Simulation summary

We ran scalar-relativistic r2SCAN on an isolated neutral Ga–Rb atom pair (lowest electronic state found, head-on collision, by centre-of-mass energy) (remark: not checked against measurements) and found that its minimum interatomic separation R_min in a collision at 1000 eV is 0.607 Å and its minimum interatomic separation R_min in a collision at 3000 eV is 0.4224 Å.
We ran ωB97M-V//ωB97X-D3(BJ) on the gas-phase protolysis MoO2Br2 + HN(CH3)2 → MoO2(N(CH3)2)Br + HBr (remark: this method missed its lab check on transition metals' reaction enthalpies) and found that its enthalpy change from reactants to products at 298 K is 10.9 kJ mol⁻¹, its ΔrG(100 °C, 1 bar) is 17.8 kJ mol⁻¹, its ΔrG(200 °C, 1 bar) is 19.8 kJ mol⁻¹, its ΔrG(300 °C, 1 bar) is 21.6 kJ mol⁻¹ and its ΔrG(400 °C, 1 bar) is 23.4 kJ mol⁻¹.
When a polar o-phase (Pca21) HfO2 (110) film with 8 layers of metal ions and vacuum on both sides (polar axis c, 1×2 cell, bare) is calculated with r2SCAN+rVV10 (remark: not checked against measurements), the ratio of mid-film to bulk polar displacement along the bulk polar direction is 96 %, the magnitude of the in-plane cation–anion polar displacement at the film center is 0.277 Å and the absolute out-of-plane polar displacement of the cations with respect to the anions at mid-film is 0.000 Å.
We ran HSE06 on r2SCAN geometries on an In atom (bonded to 6 O at 2.06 to 2.63 Å) in non-crystalline In–Ga–Zn oxide with [In]:[Ga]:[Zn] = 3:1:2 (defect-free, quenched sample 6) (remark: such values missed their lab check, which had only other elements; a learned potential made the glass) and found that its ¹¹⁵In quadrupole coupling C_Q (eQV_zz/h) is 294 MHz.
When the (311) twin interface in NiSi (MnP type) is calculated with r2SCAN (remark: not checked against measurements; the cut leaves faces that lie above the crystal's plain ones), the work of separation per unit area is 3.30 J/m².
We ran r2SCAN on an In atom (with a share of the trapped electrons; neighbours O at 2.06, 2.31, 2.31 and 2.38 Å; nearest metal Zn at 2.86 Å; 1.63 Å from the defect) at an O vacancy (charge 0; the missing O was bonded to 3 In and 1 Zn; nearest metals Zn at 1.6 Å, In at 1.6 Å, In at 2.3 Å, In at 2.5 Å and Ga at 3.6 Å) in InGaZnO4 (amorphous) (remark: a learned potential made the glass) and found that its ns(defect) − ns(no defect) within the same atom's sphere is 0.12.
When gaseous Ru(tBu-dad) (name: (1,4-di-tert-butyl-1,4-diazabutadiene)ruthenium) is calculated with PBE0-D3(BJ)//ωB97X-D3(BJ) (remark: not checked against measurements), the E(neutral) − E(anion) at the anion's equilibrium geometry is 0.44 eV.
When the gas-phase reaction GaMe3(NH2Me) → GaMe3 + MeNH2 is calculated with a collision-limit estimate on ωB97M-V//PBE0-D3(BJ) (remark: not checked against measurements), the log10 of an upper bound on the high-pressure rate constant in s⁻¹ at 200 °C is 9.6, the log10 of an upper bound on the high-pressure rate constant in s⁻¹ at 300 °C is 11.0 and the log10 of an upper bound on the high-pressure rate constant in s⁻¹ at 400 °C is 12.0.
We ran rev-vdW-DF2//r2SCAN+rVV10 on the reaction Mo(C6H6)2 → Mo(C6H6)* + C6H6 at a full inhibitor layer of acetylacetone (enol) (bound by Hacac + NH2* → C5H7O2* + NH3; 3.4 per nm²), less one molecule per cell, on amorphous Si3N4 with 4.3 NH2 and 4.3 NH per nm² (1.16 nm² cell) (remark: not checked against measurements; a structure isn't fully relaxed; its edge-sharing tetrahedra may be unusually reactive; one patch of a glass that a learned potential made; the slab has a lower form) and found that its energy change of reaction from isolated reactants to adsorbed products is 1.56 eV.
When the reaction [CHO2]* + MoO2Cl2 → Cl* + [CHO2]MoO2Cl at a full inhibitor layer of HCOOH (bound by HCOOH + OH* → CHO2* + H2O; 4.1 per nm²), less one molecule per cell, on amorphous SiO2 with 4.1 OH/nm² (1.45 nm² cell) is calculated with optB88-vdW//r2SCAN+rVV10 (remark: not checked against measurements; one patch of a glass that a learned potential made; the slab has a lower form), the transition-state level, with the zero of energy at the separated reactants is 0.58 eV, the Ea from the adsorbed state is 1.65 eV, the energy change of reaction from isolated reactants to adsorbed products is -0.28 eV and the net reaction energy with reactants and products at infinite separation is 0.45 eV.
When an F atom (bonded to Al of the surface) of intact adsorbed SF4 on amorphous Al2O3 with 7.2 OH groups/nm² (coverage 0.90 per nm²) is calculated with PBEsol ΔSCF on r2SCAN+rVV10 geometries (remark: its lab check passed, but had no case like this; one small patch, and a learned potential made the glass; the surface is metastable, as it has a lower form; partly dissociated, with a bond stretched by over 18%; at best metastable, as a reacted form is lower), the F 1s core-level binding energy (CLBE, from the surface's pre-adsorption vacuum level, aligned to one measured peak) is 690.60 eV.
We ran r2SCAN-D4//ωB97X-D3(BJ) on the gas-phase dissociative ionization e⁻ + YH(vinyl)2 → Y(vinyl)2⁺ + H + 2 e⁻ (remark: not checked against measurements) and found that its thermodynamic threshold energy at 0 K is 8.28 eV.